First-principles data

Sr3LaMgIn3 (R3m) | mBEEF (remark: doubtful: it includes the strain energy of another functional's geometry) | enthalpy of mixing ΔH_mix from the R-3m end members La4MgIn3 and Sr4MgIn3 12.40 meV atom⁻¹